CaHf2SeS3 [Pm] by r2SCAN -> width of the clear window above the lowest plasmon 0.10 eV, width of the hyperbolic range of photon energy 1.02 eV, chroma C* 24, lightness L* 48, redness a* 5, yellowness b* -23
Ti2O3F [P4/mmm] by r2SCAN+rVV10 -> width of the clear window above the lowest plasmon 0.98 eV, width of the hyperbolic range of photon energy 1.30 eV, chroma C* 48, lightness L* 47, redness a* 46, yellowness b* 16
SrYPt [Pnma] by r2SCAN -> width of the clear window above the lowest plasmon 0.00 eV, width of the hyperbolic range of photon energy 0.00 eV, chroma C* 19, lightness L* 76, redness a* 0.00, yellowness b* 19
YCCl [P2_1/c] by r2SCAN+rVV10 -> width of the clear window above the lowest plasmon 0.28 eV, width of the hyperbolic range of photon energy 1.54 eV, chroma C* 3, lightness L* 54, redness a* 3, yellowness b* 1
Na2Nb3O6 [P-62m] by r2SCAN -> width of the clear window above the lowest plasmon 1.47 eV, width of the hyperbolic range of photon energy 0.58 eV, chroma C* 9, lightness L* 55, redness a* -2, yellowness b* -9
NaTi2CO2 [P-3m1] by r2SCAN+rVV10 -> width of the clear window above the lowest plasmon 0.07 eV, width of the hyperbolic range of photon energy 1.10 eV, chroma C* 25, lightness L* 69, redness a* -5, yellowness b* 24
Ag2I3Br4 [R-3m] by r2SCAN -> width of the clear window above the lowest plasmon 0.60 eV, width of the hyperbolic range of photon energy 0.37 eV, chroma C* 5, lightness L* 57, redness a* 5, yellowness b* 1
TlCu2Te2 [I4/mmm] by r2SCAN -> width of the clear window above the lowest plasmon 0.00 eV, width of the hyperbolic range of photon energy 0.19 eV, chroma C* 12, lightness L* 66, redness a* -3, yellowness b* -11
Y4CI5 [C2/m] by r2SCAN+rVV10 -> width of the clear window above the lowest plasmon 0.00 eV, width of the hyperbolic range of photon energy 0.48 eV, chroma C* 11, lightness L* 54, redness a* 6, yellowness b* 10
IrO2Cl [Cmcm] by r2SCAN -> width of the clear window above the lowest plasmon 1.42 eV, width of the hyperbolic range of photon energy 1.38 eV, chroma C* 9, lightness L* 66, redness a* 4, yellowness b* 8
Ba2BiPtO6 [Fm-3m] by r2SCAN -> width of the clear window above the lowest plasmon 0.28 eV, width of the hyperbolic range of photon energy 0.00 eV, chroma C* 9, lightness L* 58, redness a* -3, yellowness b* -8
Na3O [P-3m1] by r2SCAN+rVV10 -> width of the clear window above the lowest plasmon 0.00 eV, width of the hyperbolic range of photon energy 1.04 eV, chroma C* 7, lightness L* 70, redness a* -3, yellowness b* -7
SrHg [Pm-3m] by r2SCAN -> width of the clear window above the lowest plasmon 0.00 eV, width of the hyperbolic range of photon energy 0.00 eV, lightness L* 86, least plasma energy over polarisations 5.43 eV
KSrTa2O6 [P4/mmm] by r2SCAN+rVV10 -> width of the clear window above the lowest plasmon 2.89 eV, width of the hyperbolic range of photon energy 0.00 eV, chroma C* 57, lightness L* 24, redness a* 57, yellowness b* 0.00
TlMoO3 [Pm-3m] by r2SCAN -> width of the clear window above the lowest plasmon 0.00 eV, width of the hyperbolic range of photon energy 0.00 eV, chroma C* 31, lightness L* 60, redness a* -3, yellowness b* 31
Li4Au2InSn [P-4m2] by r2SCAN -> width of the clear window above the lowest plasmon 0.00 eV, width of the hyperbolic range of photon energy 0.00 eV, chroma C* 61, lightness L* 90, redness a* -10, yellowness b* 60
Cu2PdSn [F-43m] by r2SCAN+rVV10 -> width of the clear window above the lowest plasmon 0.00 eV, width of the hyperbolic range of photon energy 0.00 eV, chroma C* 43, lightness L* 67, redness a* 42, yellowness b* -6
LiBa4O3 [R-3m] by r2SCAN -> width of the clear window above the lowest plasmon 0.55 eV, width of the hyperbolic range of photon energy 0.03 eV, chroma C* 31, lightness L* 52, redness a* 13, yellowness b* 28
CsLuCl3 [P63/mmc] by r2SCAN+rVV10 -> width of the clear window above the lowest plasmon 4.24 eV, width of the hyperbolic range of photon energy 1.54 eV, chroma C* 47, lightness L* 56, redness a* 6, yellowness b* 47
CaY2C6 [C2/m] by r2SCAN -> width of the clear window above the lowest plasmon 0.93 eV, width of the hyperbolic range of photon energy 0.26 eV, chroma C* 52, lightness L* 87, redness a* -5, yellowness b* 52
NaLi2Cu2S3 [P-3m1] by r2SCAN -> width of the clear window above the lowest plasmon 1.87 eV, width of the hyperbolic range of photon energy 1.53 eV, chroma C* 18, lightness L* 32, redness a* 16, yellowness b* -7
NaPtB [P-6m2] by r2SCAN -> width of the clear window above the lowest plasmon 0.00 eV, width of the hyperbolic range of photon energy 0.46 eV, chroma C* 39, lightness L* 62, redness a* 33, yellowness b* -21
LiI3 [P-62m] by r2SCAN+D4 -> width of the clear window above the lowest plasmon 1.59 eV, width of the hyperbolic range of photon energy 4.23 eV, chroma C* 0.00, lightness L* 68, redness a* 0.00, yellowness b* 0.00
Sr2Pd2GeP [P-6m2] by r2SCAN+rVV10 -> width of the clear window above the lowest plasmon 0.00 eV, width of the hyperbolic range of photon energy 1.81 eV, chroma C* 10, lightness L* 79, redness a* -2, yellowness b* 10
ScHfN2 [P6_3/mmc] by r2SCAN -> width of the clear window above the lowest plasmon 0.00 eV, width of the hyperbolic range of photon energy 0.00 eV, chroma C* 12, lightness L* 65, redness a* -10, yellowness b* 6
NaAuZn2 [Fm-3m] by r2SCAN -> width of the clear window above the lowest plasmon 0.00 eV, width of the hyperbolic range of photon energy 0.00 eV, chroma C* 9, lightness L* 87, redness a* 7, yellowness b* -6
SrWO2N [Pmma] by r2SCAN -> width of the clear window above the lowest plasmon 1.50 eV, width of the hyperbolic range of photon energy 0.48 eV, chroma C* 34, lightness L* 64, redness a* 20, yellowness b* 28
CaPtN [P-6m2] by r2SCAN+rVV10 -> width of the clear window above the lowest plasmon 0.27 eV, width of the hyperbolic range of photon energy 3.14 eV, chroma C* 1, lightness L* 74, redness a* 0.00, yellowness b* -1
AgBaO2 [Cmcm] by r2SCAN+rVV10 -> width of the clear window above the lowest plasmon 0.31 eV, width of the hyperbolic range of photon energy 2.09 eV, chroma C* 27, lightness L* 65, redness a* 1, yellowness b* 27
Ca2N [R-3m] by r2SCAN -> width of the clear window above the lowest plasmon 0.47 eV, width of the hyperbolic range of photon energy 1.04 eV, chroma C* 3, lightness L* 51, redness a* -3, yellowness b* -2
Sr3Ag4I [R-3m] by r2SCAN+rVV10 -> width of the clear window above the lowest plasmon 0.00 eV, width of the hyperbolic range of photon energy 0.48 eV, chroma C* 7, lightness L* 80, redness a* 0.00, yellowness b* 7
AgAlCl5 [I-4] by r2SCAN+rVV10 -> width of the clear window above the lowest plasmon 3.43 eV, width of the hyperbolic range of photon energy 1.03 eV, chroma C* 38, lightness L* 50, redness a* 13, yellowness b* 36